| crystal | space group | system | theory | reflectivity at 589 nm [%] | refractive index at a wavelength of 589 nm | extinction coefficient at 589 nm | refractive index at a wavelength of 193 nm | extinction coefficient at 193 nm |
|---|---|---|---|---|---|---|---|---|
| Sb2STe2 | P2/m | +2% uniaxial strain along [010], other dimensions held | rev-vdW-DF2 | 70.31 | 4.114 | 5.410 | 1.343 | 1.357 |